r2SCAN gives interstitial O at the Σ7 (321)[-111] symmetric tilt grain boundary in bcc W (one O atom per 0.38 nm² of GB area, tension normal to the GB at 0 K, lateral lattice parameters fixed, 60-site bicrystal, minimum width 5.5 Å, GB spacing 13 Å, strain relative to the length of the clean bicrystal) a distance between the W-W neighbours that the load stretches most (at 0% strain) of 3.10 Å and a radius of the largest void, to the nearest nucleus (at 0% strain) of 2.1 Å.